Simulation summary

r2SCAN predicts that KO3 (space group I4/mcm) has a density of 2.21 g cm⁻³, an energy relative to the most stable decomposition products of 47 meV per atom and a cohesive energy E$_c$ of 3.01 eV per atom.
r2SCAN predicts that Pd6Te (space group R-3m) has a density of 11.43 g cm⁻³, an energy relative to the most stable decomposition products of 43 meV per atom, a cohesive energy E$_c$ of 3.97 eV per atom and a Fermi-level density of states of 0.67 per eV per atom.
r2SCAN+D4 predicts that C$_5$H$_8$S$_2$ (space group P2$_1$/c) has a density of 1.49 g cm⁻³ and an energy relative to the most stable decomposition products of 187 meV per atom.
r2SCAN predicts that AlNaP (space group C2/m) has a density of 2.08 g cm⁻³, an energy relative to the most stable decomposition products of 12 meV per atom and a cohesive energy E$_c$ of 3.28 eV per atom.
r2SCAN gives Al$_2$MgGeN$_4$ (space group I$\bar{4}$2m) a density of 3.89 g cm⁻³, an energy relative to the most stable decomposition products of 38 meV per atom and a cohesive energy E$_c$ of 5.14 eV per atom.
r2SCAN gives inverse perovskite AlSc$_3$N a density of 3.42 g cm⁻³, an energy relative to the most stable decomposition products of -81 meV per atom, a cohesive energy E$_c$ of 5.29 eV per atom and a Fermi-level density of states of 0.48 per eV per atom.
r2SCAN predicts that Ga$_4$V$_2$Y (space group I4/mmm) has a density of 6.72 g cm⁻³, an energy relative to the most stable decomposition products of -9 meV per atom, a cohesive energy E$_c$ of 4.06 eV per atom and a Fermi-level density of states of 0.51 per eV per atom.
r2SCAN gives InMg$_2$BiO$_6$ (space group R3) a density of 6.61 g cm⁻³, an energy relative to the most stable decomposition products of -4 meV per atom and a cohesive energy E$_c$ of 4.51 eV per atom.
r2SCAN gives Ga$_4$CdP$_4$S (space group R3m) a density of 4.30 g cm⁻³, an energy relative to the most stable decomposition products of 21 meV per atom and a cohesive energy E$_c$ of 3.45 eV per atom.
r2SCAN gives Ca$_5$B$_4$TeO$_{14}$ (space group P4/mnc) a density of 3.65 g cm⁻³, an energy relative to the most stable decomposition products of 40 meV per atom and a cohesive energy E$_c$ of 5.98 eV per atom.
r2SCAN+rVV10 predicts that cubic potassium hexachlorotellurate(IV) has a density of 2.75 g cm⁻³, an energy relative to the most stable decomposition products of 15 meV per atom and a cohesive energy E$_c$ of 2.87 eV per atom. Measurements on K2TeCl6 (phase not stated) find a density of 2.645 g/cm³.
r2SCAN gives WCoB (space group Pnma) a density of 13.92 g cm⁻³, an energy relative to the most stable decomposition products of -16 meV per atom, a cohesive energy E$_c$ of 6.67 eV per atom and a Fermi-level density of states of 0.20 per eV per atom. When WCoB (Pnma) is measured, the density is 13.69 g/cm³.
r2SCAN+rVV10 predicts that SnIn$_2$S (space group I$\bar{4}$2d) has a density of 5.17 g cm⁻³, an energy relative to the most stable decomposition products of 80 meV per atom, a cohesive energy E$_c$ of 3.24 eV per atom and a Fermi-level density of states of 0.00 per eV per atom.
r2SCAN+D4 predicts that ZrAsTe (space group Immm) has a density of 6.82 g cm⁻³, an energy relative to the most stable decomposition products of -9 meV per atom and a Fermi-level density of states of 0.11 per eV per atom.
r2SCAN+rVV10 predicts that BiPd$_2$Li (space group Fm$\bar{3}$m) has a density of 10.55 g cm⁻³, an energy relative to the most stable decomposition products of -4 meV per atom, a cohesive energy E$_c$ of 3.68 eV per atom and a Fermi-level density of states of 0.41 per eV per atom.
r2SCAN predicts that hexagonal ε-niobium(III) nitride has a density of 8.17 g cm⁻³, an energy relative to the most stable decomposition products of 246 meV per atom, a cohesive energy E$_c$ of 6.70 eV per atom and a Fermi-level density of states of 0.65 per eV per atom. In the lab, NbN (phase not stated) shows a density of 8 g/cm³ and a cohesive energy of 347 kcal/mol.